Simulation summary

- calcium vanadium oxide Ca<sub>2</sub>VO<sub>4</sub> [I4/mmm]: r²SCAN+U calculated E<sub>g</sub> (direct) 0.94 eV
- V<sub>2</sub>O<sub>2</sub>(OH)<sub>3</sub> [Cm]: r²SCAN+U+rVV10 mass density 3.61 g/cm3, energy relative to the most stable decomposition products 15 meV atom⁻¹; vs measured: V2O2(OH)3 (häggite, C2/m): density = 3.53 g/cm³ (from X-ray cell)
- barium nickel carbide BaNiC<sub>2</sub> [I-4m2]: HSE06 calculated bandgap energy 1.08 eV
- sodium mercury hafnium fluoride Na<sub>2</sub>HgHfF<sub>8</sub> [P222]: r2SCAN mass density 6.14 g/cm3, crystal binding energy relative to isolated atoms 4.45 eV/atom
- VWCN [Pmm2]: r2SCAN mean atomic volume 9.5 Å^3/atom
- CsK2Cd3As3 [P63/mcm]: r²SCAN+rVV10 mean atomic volume 31.1 Å^3/atom
- Cs2CuAlCl6 [C2]: PBE calculated E<sub>g</sub> (direct) 3.33 eV
- radium manganese nitride RaMn<sub>2</sub>N<sub>2</sub> [I4/mmm]: r2SCAN mean atomic volume 15.3 Å^3/atom